Q: What does GGA-PBE give for Sr2MgWO6 in I4/m?
A: The a-axis lattice constant is 5.627 Å, the c-axis length is 8.052 Å, the density is 6.245 g/cc, the average nearest-neighbor distance is 2.092 Å and the minimum atomic pair distance r_min is 1.939 Å.
Experiment gives it a = 5.588 Å (tetragonal perovskite, 298 K).

Task: estimate the SevenNet-0 (machine-learned potential) result for triclinic BaIn4O10Sr3 in P1.
Answer: Voigt–Reuss–Hill shear modulus 40.94 GPa, VRH Young's modulus 107.8 GPa, highest phonon frequency at q = 0 for the cell used in the calculation 610.7 cm-1, excess enthalpy over a mechanical mixture of Ima2 Ba2In2O5 and Ima2 Sr2In2O5 2.201 meV atom⁻¹, ν_VRH 0.317 and polycrystalline P-wave velocity 5.183 km s⁻¹

Task: estimate the PET-OMat-S (machine-learned potential) result for zinc-blende AsIn in F-43m.
Answer: compression modulus 49 GPa
Experimentally, it has a bulk modulus of 60 GPa (zincblende).

Task: estimate the DFT-LDA result for the (11-20) rhombohedral AsBrNaY surface in R3m (film 8.2 angstroms in thickness).
Answer: ionisation energy 4.47 eV